{"compound": "Cu2GaAlS4", "space_group": "I-4", "method": "derived from r²SCAN and from AFQMC on cohesion (with the RPA's size correction)", "cohesive energy by AFQMC per volume [eV/Å³]": 0.223}